Computed values

Compound & Space group & Functional & Calculated band gap [eV] \\
\hline
CuPbSF & No. 129 & r²SCAN+rVV10 & 1.4 \\